PBEsol gives the (010) surface of PdSn [Pnma] (7.9 Å film) a surface formation energy of 1.25 J/m2. LDA gives cubic TaC (001) (8.9 Å thick film) (remark: doubtful: it includes the strain energy of another functional's geometry) a surface formation energy of 2.01 J/m2. When TaC (phase not stated) is measured, the mean surface energy is 1.29 J/m² (1373 K). PBE predicts that ordered Ti$_{0.5}$Zr$_{0.5}$ (100) [Pmmn] (10.7 Å thick film) (remark: doubtful: it includes the strain energy of another functional's geometry) has a surface formation energy of 1.73 J/m2. PBE predicts that Ti$_2$HfCN$_2$ (110) [I4/mmm] (6.6 Å thick film) has a surface formation energy of 1.21 J/m2. MACE-MPA-0 (machine-learned potential) predicts that the (100) surface of TiPdSi2 [Pmn21] (7.8 Å film) has a surface formation energy of 1.34 J/m2. r2SCAN gives the (100) surface of GaAl2As3 [I-4m2] (8.0 Å film) (remark: doubtful: it includes the strain energy of another functional's geometry) a surface formation energy of 0.81 J/m2. LDA gives the (11-20) surface of NbMoAs2 [P-6m2] (9.5 Å film) (remark: doubtful: it includes the strain energy of another functional's geometry) a surface formation energy of 1.53 J/m2. MS2 predicts that ZB GaAs (110) (10.0 Å thick film) (remark: doubtful: it includes the strain energy of another functional's geometry) has a surface formation energy of 0.71 J/m2. When the (110) surface of GaAs (F-43m) is measured, the surface energy is 0.87 J/m² ((110) face, fracture energy, fracture experiments). PBEsol gives HfNb$_2$CN$_2$ (010) [Imm2] (8.8 Å thick film) a surface formation energy of 1.81 J/m2. LDA gives AuZr$_2$ (001) [I4/mmm] (17.1 Å thick film) a surface formation energy of 2.45 J/m2. PET-OMAD-S (machine-learned potential) predicts that RuNiSi$_4$ (101) [P4/mmm] (9.5 Å thick film) has a surface formation energy of 1.30 J/m2. PBE predicts that IrRh$_2$Sn (100) [I4/mmm] (5.9 Å thick film) (remark: doubtful: it includes the strain energy of another functional's geometry) has a surface formation energy of 1.72 J/m2. PET-OMAD-S+D3(BJ) (machine-learned potential) predicts that Cu$_4$TiS$_4$ (001) [I$\bar{4}$2m] (10.5 Å thick film) has a surface formation energy of 0.70 J/m2. MACE-MPA-0 (machine-learned potential) gives the (11-20) surface of hexagonal Ag2O [P-3m1] (4.6 Å film) a surface formation energy of 0.79 J/m2. PBE predicts that rocksalt PbSe (001) (9.2 Å thick film) (remark: doubtful: it includes the strain energy of another functional's geometry) has a surface formation energy of 0.21 J/m2. MACE-MPA-0 (machine-learned potential) predicts that the (001) surface of alpha-NaVO3 [C2/c] (8.3 Å film) has a surface formation energy of 0.42 J/m2. LDA predicts that B1 ScN (001) (15.8 Å thick film) has a surface formation energy of 1.50 J/m2. r2SCAN+D3(BJ) gives ordered Cd$_{0.5}$Zn$_{0.5}$S$_{0.5}$Se$_{0.5}$ (11$\bar{2}$0) [R3m] (10.0 Å thick film) (remark: doubtful: it includes the strain energy of another functional's geometry) a surface formation energy of 0.42 J/m2. LDA gives GaNO$_4$ (100) [I$\bar{4}$] (6.8 Å thick film) (remark: doubtful: it includes the strain energy of another functional's geometry) a surface formation energy of -0.09 J/m2. PBE gives ordered Sc$_{0.5}$In$_{0.5}$N (11$\bar{2}$0) [R$\bar{3}$m] (6.5 Å thick film) (remark: doubtful: it includes the strain energy of another functional's geometry) a surface formation energy of 1.95 J/m2. PET-OMAD-S (machine-learned potential) predicts that HfZr$_2$Ti$_3$N$_6$ (100) [C2/m] (4.7 Å thick film) has a surface formation energy of 2.84 J/m2. RPBE predicts that Sc$_2$VN$_3$ (10$\bar{1}$0) [P$\bar{3}$m1] (7.9 Å thick film) (remark: doubtful: it includes the strain energy of another functional's geometry) has a surface formation energy of 2.25 J/m2. PBE predicts that ordered In$_{0.5}$Ga$_{0.5}$As (100) [C2] (14.8 Å thick film) has a surface formation energy of 0.49 J/m2. r2SCAN predicts that HfGeTe$_4$ (110) [Cmc2$_1$] (11.5 Å thick film) (remark: doubtful: it includes the strain energy of another functional's geometry) has a surface formation energy of 0.58 J/m2.